amorphous In-Ga-Zn oxide (In:Ga:Zn = 2:1:1), O atom (bonded to 1 In, 1 Ga and 2 Zn at 1.83 to 2.26 Å), defect-free, quenched sample 8 by LAK on r²SCAN geometries (remark: such values missed their lab check; a learned potential made the glass) -> oxygen-17 quadrupolar coupling C_Q 3.19 MHz